Simulation summary

Task: estimate the r2SCAN result for substitutional Na on the In site in ordered In0.5Al0.5P (P-4m2).
Answer: Bader charge of the Na atom in charge state +1 0.83 e, Bader charge of the Na atom in charge state -1 0.79 e and Bader charge of the Na atom in charge state -2 0.79 e

Q: What does PBEsol on HSE06 geometries give for the Ga-C pair (Ga_Al–C_O) in α-Al2O3 (charge +3, spin 1/2, about C1 symmetry, nucleus: O with 1 C at 1.40 Å and 3 Al at 1.90 to 2.21 Å, 1.4 Å from the atom with the most spin)?
A: The a_iso(¹⁷O) is -3.46 MHz, the axial component of the ¹⁷O hyperfine tensor, (A∥ − A_iso)/2 is -15.1 MHz, the electric quadrupole interaction constant eQV_zz/h of O-17 is -7.42 MHz and the Voronoi spin population of the atom is 0.085 electrons.

Task: estimate the DD-r²SCAN result for a complex of substitutional vanadium on the Si site and substitutional Cl on the C site in 4H-CSi (C(h) and Si(h) sites, total moment 2 μB at q = 0 and 3 μB at q = -1, metastable geometry at q = 0) (remark: the spin is unsure; depends on the cell's size; from an extrapolated curve; such barriers missed their lab check, and real ones can be far lower).
Answer: height of the crossing point above the initial-state minimum in the configuration coordinate diagram, electron capture at q = 0 0.03 eV

Q: What does PBEsol on HSE06 geometries give for the Li-Y pair (Li_i–Y_Hf) in baddeleyite-type HfO2 (charge +1, spin 1/2, about C1 symmetry, nucleus: Y with 7 O at 2.16 to 2.35 Å, part of the defect, 2.28 Å from the atom with the most spin) (remark: a lower, rearranged state exists)?
A: The Voronoi spin population of the atom is -0.004 electrons.

Q: What does r²SCAN ΔSCF on r²SCAN+rVV10 geometries give for an N atom (in a molecule with no bond to the surface; bonded to 2 H and N; accepting an H bond from O) of intact adsorbed N2H4 on trimethylsilylated α-cristobalite SiO2(101) (2.4 OSiMe3/nm², 2.4 OH/nm²) (surface coverage 0.61 nm⁻²) (remark: not checked against measurements; one of several forms of this termination)?
A: The ΔBE(N 1s) vs. N bonded to 2 H and N in N2H4(g) is -0.96 eV, the ΔBE_initial-state(N 1s) vs. N bonded to 2 H and N in N2H4(g) is 0.47 eV and the N 1s BE shift due to final-state effects (ref. N bound to 2 H and N in N2H4 vapour) is -1.43 eV.

Task: estimate the HSE06 result for the Sc-Ca pair (Sc_Ga–Ca_Ga) in wurtzite GaN (P63mc) (charge +1, spin 1, about Cs symmetry, nucleus: Ga with 4 N at 1.91 to 1.99 Å, 1.99 Å from the atom with the most spin, mean of 2 alike) (remark: the isotropic part lacks core polarization).
Answer: A_iso(⁶⁹Ga) -41.3 MHz and Ga-69 dipolar hyperfine constant A_dip (A∥ = A_iso + 2A_dip) 0.94 MHz

Task: estimate the PBEsol ΔSCF on r²SCAN+rVV10 geometries result for a surface Ti atom (bonded to 5 O, and to F of the adsorbate; 0.8 Å below the adsorbate-free surface's top heavy atom) beside intact adsorbed BF3 on pristine anatase TiO2(101) (surface coverage 0.86 nm⁻²) (remark: its lab check passed, but had no case like this; its calibration, in a metal, may not carry over; less sure for a transition metal in a compound).
Answer: Ti 2p3/2 binding energy (referenced to the vacuum level of the adsorbate-free surface, calibrated to one measured line) 463.19 eV

Q: What does r2SCAN give for Si3Ge (P-4m2) with Bi on 1.56% of the Ge sites (1.9×10²⁰ cm⁻³) (ordered alloy, periodic array of neutral dopants, at the undoped r2SCAN lattice, no spin-orbit coupling) (remark: not checked against measurements)?
A: The relative band velocity at EF (doped/undoped, with the dopant-array band-folding correction) is 0.99, the spectral weight of the unfolded band at the Fermi surface is 86 %, the Bi character of the band at the Fermi surface is 4.3 % and the band weight on replaced host atom (undoped, at FS) is 0.6 %.

Q: What does r2SCAN give for a Ga atom (bonded to 4 O; 2.39 Å from the defect) at interstitial H (charge -1; as a hydroxyl; nearest metals Ga at 2.4 Å, Ga at 2.5 Å, Zn at 2.8 Å, Ga at 2.8 Å and Zn at 3.3 Å) in amorphous Ga-Zn oxide (Ga:Zn = 1:2) (remark: such values missed their lab check; a learned potential made the glass; it may ionize in a larger cell; metals trap two of the electrons, and in HSE06 such forms are almost never as stable as charge +1; includes a lasting rearrangement of the glass)?
A: The nuclear quadrupole coupling constant C_Q of ⁷¹Ga is -12.5 MHz and the quadrupolar asymmetry parameter ηQ is 0.70.

Q: What does PBEsol ΔSCF on HSE06 geometries give for an In atom (bonded to 5 O at 2.09 to 2.33 Å; 3.8 Å from the defect's centre; 4.1 Å into the amorphous InGaZn4O7 from the interface) at a Zn vacancy with added H (charge +2; spin moment 1 μB; 2.5 Å into the amorphous InGaZn4O7 from the interface) in a stack of a-HfO2/a-InGaZn4O7 stack (remark: atoms' shifts narrowly missed their lab check; one small model of the interface; includes a wider rearrangement of the stack; atoms move off their sites; the passivant doesn't stay bonded at the defect)?
A: The indium 3d chemical shift excluding final-state screening, referred to the average photoemission line inside the amorphous InGaZn4O7 film without the defect is -0.08 eV and the final-state contribution to the In 3d core-level shift relative to the mean line inside defect-free amorphous InGaZn4O7 is -0.01 eV.

Q: What does r2SCAN give for the Li-Zn pair (Li_i–Zn_Ga) in zinc blende AsGa (F-43m) (charge 0, C2v symmetry, atom: the defect's Li, with 4 As, 1 Zn and 5 Ga as neighbours)?
A: The largest eigenvalue of the on-site force-constant matrix (all other atoms held fixed) is 3.80 eV/Å², the on-site force constant along the intermediate principal axis (all other atoms fixed) is 3.34 eV/Å² and the on-site IFC (softest axis, other atoms fixed) is 3.05 eV/Å².

Q: What does RPBE//r²SCAN+rVV10 give for the reaction Zr(OH)2* + F* + H2O(g) → Zr(OH)3* + HF(g) at a top Zr atom (originally bonded to 6 F; already out on the surface, 6.4 Å from its lattice site) on fluorinated monoclinic ZrO2(-111), with 18.0 F per nm² (in a rebuilt form of the surface, 1.33 nm² cell) (remark: not checked against measurements; a state may be metastable; includes a rearrangement of the surface; the surface has many rebuilt forms, and lower ones may exist; the surface is metastable, as it has a lower form)?
A: The reaction energy of the ligand's uptake is 0.52 eV.

Q: What does r²SCAN on PBEsol geometries give for anti-site disordering in SiTi (Pnma) (LRO parameter η = 0.90 (η = 1 perfectly ordered, η = 0 random), spins initialized parallel) (remark: this functional tends to overestimate metals' moments; relaxed without spin)?
A: The electronic density of states at the Fermi energy, N(EF) is 0.43 states/(eV atom) and the total energy per atom referenced to the perfect lattice is 0.152 eV atom⁻¹.

Q: What does r2SCAN give for CoAl (Pm-3m) (in shear on (110) along [001], other stresses relaxed) (remark: run without spin, though a magnetic state lies lower at the highest stress)?
A: The elastic strain energy per atom at a shear strain of 21% is 214.0 meV/atom, the elastic strain energy per atom at a shear strain of 24.5% is 275.3 meV/atom, the elastic strain energy per atom at a shear strain of 28% is 338.8 meV/atom, the elastic strain energy per atom at a shear strain of 31.5% is 402.3 meV/atom and the elastic strain energy per atom at a shear strain of 35% is 464.9 meV/atom.

Q: What does harmonic transition-state theory on RPBE//rev-vdW-DF2 give for detachment of the CCHCHCHCH ring from Ir(cyclo[CCHCHCHCH])(CH2CHCHCH2)* on Ir(111), with the ring and Ir(CH2CHCHCH2) both remaining adsorbed (remark: an adsorbate's ring lies on the surface, and has nearly left its metal; the saddle has no imaginary mode on a rigid slab)?
A: The lg(k_fwd/s⁻¹) at 200 °C is 3.2, the lg(k_fwd/s⁻¹) at 300 °C is 5.0 and the lg(k_fwd/s⁻¹) at 400 °C is 6.3.

Task: estimate the r²SCAN + transition-state theory with r²SCAN vibrations result for the MoSi2(103) surface Si vacancy (C11b, Mo/Si-terminated) (ideal bulk-truncated surface) (remark: this method missed its lab check on pure metals' adatoms; may include the magnetism of the slab's underside; uses lower magnetic states in which it wasn't relaxed; this ideal face wouldn't be stable in equilibrium; may not be converged with the cell's size).
Answer: log10 of the surface mass-transport diffusivity δD (cm³/s) at 100 °C across [010], stoichiometric crystal -51.4, log10 of the surface mass-transport diffusivity δD (cm³/s) at 300 °C across [010], stoichiometric crystal -36.6 and log10 of the surface mass-transport diffusivity δD (cm³/s) at 400 °C across [010], stoichiometric crystal -32.5